Within r2SCAN, a Zn atom (bonded to 4 O at 1.94 to 2.04 Å) in amorphous InGaZnO4 generated with a cooling rate of 270 K/ps (non-defective cell, melt-quench realization 5) (remark: such values missed their lab check; a learned potential made the glass) is found to have a zinc-67 quadrupolar coupling C_Q of 26.3 MHz and an electric-field-gradient (EFG) asymmetry η of 0.65. An O atom (bonded to 3 Ga; 2.91 Å from the defect) at interstitial H (charge +1; as a hydroxyl; nearest metals Ga at 2.4 Å, Zn at 2.4 Å, Ga at 2.6 Å, Ga at 3.1 Å and Ga at 3.2 Å) in amorphous Ga-Zn oxide (Ga:Zn = 5:1) was studied in LAK on r2SCAN geometries (remark: such values missed their lab check; a learned potential made the glass), where its oxygen-17 quadrupolar coupling C_Q equals 5.46 MHz. acetone adsorbed on fluorinated α-Al2O3(0001), with 15.3 bridging F per nm² (adsorbed as the whole molecule, 0.73 per square nanometre) was studied in rev-vdW-DF2//r2SCAN+rVV10 (remark: not checked against measurements), where its adsorption energy (negative if bound) equals -0.28 eV. Within rev-vdW-DF2, CH2C(C)CH2 adsorbed on Al-terminated θ-CuAl2(001) (remark: this method missed its lab check; the surface itself rearranges) is found to have a formation energy w.r.t. CH4(g) + H2(g) of 3.89 eV. Ir self-diffusion along the Σ3 (112)[1-10] symmetric tilt grain boundary in fcc Ir was studied in r2SCAN (remark: this method missed its lab check), where its formation energy of an Ir vacancy, E_f^vac equals 1.42 eV and its self-interstitial formation energy in Ir equals 4.09 eV. Al (aluminium) (space group Fm-3m, cubic) (relaxed [100] tensile loading at a fixed hydrostatic pressure of 4 GPa, with the pressurized crystal as the stress and strain reference) was studied in r2SCAN, where its [010] lateral strain at a longitudinal tensile strain of 15% equals -3.1 % and its [010] lateral strain at a longitudinal tensile strain of 17.5% equals -3.5 %. the unimolecular decomposition of IrO2Br2(g) to IrO2Br(g) and Br(g) was studied in r2SCAN-D4//ωB97X-D3(BJ) (remark: not checked against measurements), where its bond dissociation energy at 0 K equals 1.29 eV. Within DD-RSH-CAM, the Ta_i defect in 3R-moly disulfide (remark: a lower state may be missing; spin-orbit coupling matters here, and is left out; a less sure level; less sure for a partly filled d or f shell; a charge may not be stable; this method missed its lab check) is found to have a (2+/3+) charge transition level above the VBM of 0.44 eV, a (2+/3+) charge transition level below the CBM of 0.94 eV, a (+/2+) charge transition level above the VBM of 0.67 eV and a (+/2+) charge transition level below the CBM of 0.71 eV. dissociation of adsorbed HF into F* and H* on Mo(110) at a F precoverage of 10.7 nm⁻² (slab area 1.12 × 10⁻¹⁴ cm² per cell) was studied in RPBE//rev-vdW-DF2 (remark: the layer has a lower arrangement that the search missed; the layer rearranges into a higher form than its reference, and a lower one may exist; any barrier to entering the layer is left out), where its energy of the activated complex relative to the reactant in the gas phase equals 0.41 eV. The reaction MoCl5 → MoCl4* + Cl* at a full inhibitor layer of acetylacetone (enol) (bound by Hacac → C5H7O2* + ½ H2; 2.7 per nm²) on bare Co(0001) (1.47 nm² cell, gas at 10 Pa) was studied in transition-state theory on r2SCAN+rVV10 (remark: not checked against measurements; a product has no bond to the surface, and might desorb; each molecule is taken to wait as the bound ion; from a constrained structure, not a true saddle; the adsorbed precursor is ionized, so this holds only at about one per cell; the product can fall back, so it assumes a further step that takes 1 s; the top may be a constrained point on the way into the layer; with estimated vibrations), where its lg(r_net / s⁻¹) per site, competing pathways excluded, T = 250 °C equals -3.7, its lg(r_net / s⁻¹) per site, competing pathways excluded, T = 400 °C equals -3.1 and its lg(r_net / s⁻¹) per site, competing pathways excluded, T = 550 °C equals -3.7. Within HSE06 on r2SCAN+rVV10 geometries, the tetragonal (P42/nmc) phase of ZrO2 doped with Ca on 6.25% of cation sites, with 3.12% of the O sites vacant for charge compensation (zero pressure, one Zr30Ca2O62 SQS) (remark: not checked against measurements; the polar phase is strongly distorted) is found to have a highest occupied state relative to that of the ferroelectric Pca2_1 phase (anion alignment) of -0.13 eV and a conduction-band offset relative to the polar Pca21 phase (anion-aligned) of 0.14 eV. Within collision theory for hard spheres 5 Å across, the gas-phase reaction MoOCl4 + Si(OSiH3)3 → MoOCl3 + SiCl(OSiH3)3 (second reactant: a molecular model of an E′ centre, which is a threefold Si with an unpaired electron; surface modeled: silica) (remark: not checked against measurements; no saddle was found, and the real rate may be far lower) is found to have a log10 of an upper limit on the rate constant (cm³ molecule⁻¹ s⁻¹) at 100 °C in the high-pressure limit of -9.7, a log10 of an upper limit on the rate constant (cm³ molecule⁻¹ s⁻¹) at 200 °C in the high-pressure limit of -9.6, a log10 of an upper limit on the rate constant (cm³ molecule⁻¹ s⁻¹) at 300 °C in the high-pressure limit of -9.6 and a log10 of an upper limit on the rate constant (cm³ molecule⁻¹ s⁻¹) at 400 °C in the high-pressure limit of -9.5. Within r2SCAN+rVV10, Sc in place of Al at the 180° domain wall on (10-10) in wurtzite AlN (the zigzag inversion boundary IDB*, charge 0, one defect per 185 Å² of wall) is found to have a shortest Sc bond length at the most stable site at the domain wall of 2.03 angstrom, an AIM charge of Sc (Bader partitioning) at its optimal site at the domain wall of 1.88 e, a distance from Sc to its nearest bonded neighbor in the preferred domain of 2.04 angstrom and a Bader charge of Sc in its preferred domain of 1.88 e. Within PW6B95-D3(BJ)//ωB97X-D3(BJ), the gas-phase formation of HfHCl3 and SiH3SiH2Cl from HfCl4 and Si2H6 via ligand exchange (remark: not checked against measurements; the saddle lies below the separated products) is found to have an activation enthalpy at 298 K relative to the separated reactants on the singlet surface of 99.2 kJ/mol. Within LDA, scandium-doped wurtzite AlN (50% of cation sites) with dopants only in alternate basal planes (Al24Sc24N48 cell at zero stress, uniform ferroelectric switching through the h-BN-like structure) is found to have a spontaneous polarization Ps (half the switched charge along c) of 103.1 μC/cm². Within ωB97M-V/C-PCM//B3LYP-D4, Si–O bond cleavage in SiF3-OSiH3 (a cluster model of SiO2) by NH3 in aqueous solution (1 M etchant, 3 more waters treated explicitly, associative channel) (remark: this method missed its lab check) is found to have a relative Gibbs energy of the pre-reactive complex (25 °C, separated reactants as zero) of 30.5 kJ/mol, a Gibbs energy change from the separated reactants to the first intermediate (adduct) at 25 °C of 12.1 kJ/mol, a Gibbs free energy change ΔG on going from the separated reactants to the second TS (Si–N bond formation) at 25 °C of 37.2 kJ/mol, a G(INT2, adduct) − G(separated reactants) at 25 °C of -7.5 kJ/mol, a Gibbs energy ΔG of transition state 3 (involving 2 hydrogen transfers) at 25 °C referenced to the reactants at infinite separation of 21.4 kJ/mol and a ΔG(INT3, adduct) vs. separated reactants at 25 °C of 11.3 kJ/mol. tetragonal (P42/nmc) HfO2 co-doped with 3.12 at.% Al and 3.12 at.% V (cation basis) (zero pressure, one Hf30AlVO64 SQS) was studied in r2SCAN (remark: not checked against measurements; the tetragonal cell is distorted, and is tetragonal only on average), where its mean optical dielectric constant equals 4.75. Within rev-vdW-DF2 on r2SCAN+rVV10 geometries, the reaction Si-O + HBr → Si-Br + H-O of one molecule with one Si-O bond in amorphous porous organosilicate (SiCOH) with a 2:3 molar ratio of methyl groups to silicon (Si27C18O45H54 structural model) (bond with min. ETS among those tested) (remark: barely checked against measurements; the glass is a bond-switching model; probably about 0.2 eV too low, to judge by coupled cluster on molecules) is found to have an activation energy Ea from the lowest-energy pre-reaction state at the bond of 0.99 eV. Within RPBE on rescaled r2SCAN geometries, a freestanding 1.07-nm-thick (0001)-oriented thin film of Ru (elemental ruthenium) (space group P63/mmc, hexagonal) (thickness: 5 atomic layers, adsorbate: N (ordered, top side only), coverage: 7.9 atoms/nm²) (remark: this method missed its lab check on elements' work functions) is found to have an average work function of the top and bottom surfaces of 5.27 eV. The reaction O-H* + SiMe3(NMe2) → O-SiMe3* + HNMe2 (SiMe3(NMe2) = (dimethylamino)trimethylsilane) on Si(100)-(2×1) surface with one OH and one H per dimer and all OH groups aligned on one side of the row (1.18 nm² slab cell, gas phase at 10 Pa) was studied in transition-state theory on HSE06-D3(BJ)//r2SCAN+rVV10 (remark: not checked against measurements), where its Ea for desorption of the gaseous product (Arrhenius, 250 °C) equals 0.24 eV and its log10[k_des(product) (s⁻¹)] at 250 °C equals 12.8. gaseous MnI3 (name: manganese triiodide) was studied in ωB97M-V//ωB97X-D3(BJ) (remark: spin-contaminated; lacks the spin-orbit correction), where its proportion of I 5p character in the vertically ionised molecular orbital equals 93 %, its proportion of Mn 3d character in the vertically ionised molecular orbital equals 6 % and its rms radius of the orbital vacated by ionization without geometry relaxation equals 2.3 angstrom. Within r2SCAN, tetragonal Hf0.5Zr0.5O2:Si (P42/nmc, Si at 6.25% of cations) (in-plane lattice fixed to the polar phase's (001) plane at 0% biaxial strain, most stable orientation of this phase, one Hf15Zr15Si2O64 special quasirandom structure) (remark: not checked against measurements; the tetragonal cell is distorted, and is tetragonal only on average) is found to have a mean optical dielectric constant of 4.73. H* on Cl-precovered, Si-terminated tetragonal MoSi2(112) (3.2 Cl/nm²) (slab area 1.24 × 10⁻¹⁴ cm² per cell) was studied in rev-vdW-DF2, where its shortest H–Si bond length between adsorbate and surface equals 1.51 angstrom. the conversion of HCl + Hf(OH)3(OHfF(OH)2) to HfFCl(OH)2 + Hf(OH)4 in water (1 mol dm⁻³ in pure water, undissociated forms, no explicit solvent) was studied in ωB97M-V/C-PCM//B3LYP-D4 (remark: checked against only a few measurements), where its Gibbs free energy of reaction at 25 °C equals -33.4 kJ/mol.